Calculated properties

* Y2Ni16Al (R3m, #160): r2SCAN + SOC magnetic anisotropy energy density 0.48 MJ/m³, anisotropy energy E_ani 0.044 meV per magnetic atom, μ₀H_a 3.8 T, hardness parameter κ 2.47, upper limit of the energy product 20 kJ/m³, magnetic polarization J (spin only) 0.31 T
* Hf2ZrFe3 (P4/mmm, #123): r2SCAN + SOC magnetic anisotropy energy density 2.17 MJ/m³, anisotropy energy E_ani 0.42 meV per magnetic atom